Calculated properties

| compound | space group | method | result |
|---|---|---|---|
| tetragonal Pd$_{4}$B | I4$_{1}$/amd | r2SCAN meta-GGA | interband ε2 (3 eV) 9.4; interband ε2 (5 eV) 6.2 |
| Y2Ir3AuGa4 | P-4m2 | r2SCAN meta-GGA | interband ε2 (0.5 eV) 88; interband ε2 (0.75 eV) 51; interband ε2 (1 eV) 33; interband ε2 (1.25 eV) 29; interband ε2 (1.5 eV) 24; interband ε2 (2 eV) 16 |
| monoclinic NiHf$_{2}$As | P2$_{1}$/m | r2SCAN meta-GGA | interband ε2 (3 eV) 13; interband ε2 (5 eV) 12 |
| Mg5ZnSn4 | P4/mmm | r2SCAN meta-GGA | interband ε2 (0.5 eV) 94; interband ε2 (0.75 eV) 26; interband ε2 (1 eV) 9.4; interband ε2 (1.25 eV) 7.4; interband ε2 (1.5 eV) 7.6; interband ε2 (2 eV) 9.1 |